At the HSE06 ΔSCF on r2SCAN+rVV10 geometries level, a surface Al atom (bonded to 3 N and O, and to F of the adsorbate; 1.6 Å below the adsorbate-free surface's top heavy atom) beside intact adsorbed WF6 on AlN(10-10), with one OH on each top Al and one H on each top N (coverage 1.08 per nm²) (remark: its lab check passed, but had no case like this; the surface is metastable, as it has a lower form; partly dissociated, with a bond stretched by over 18%; its calibration, in a metal, may not carry over; at best metastable, as a reacted form is lower; a bond of the surface opens) shows an Al 2p3/2 core-level binding energy (CLBE, from the surface's pre-adsorption vacuum level, aligned to one measured peak) of 79.25 eV.

According to PBEsol on r2SCAN geometries, an Au_Mo center in MoN (molybdenum mononitride) in Pnma (element-rich limits at μ_i = μ_i(pure element) or where a vacancy formation energy reaches zero, other compounds neglected) (remark: not checked against measurements; the perfect host can distort, which makes this less sure) has a heat of solution of bulk gold at the Mo-rich limit of 4.88 eV and a heat of solution of bulk gold at the N-rich limit of 3.81 eV.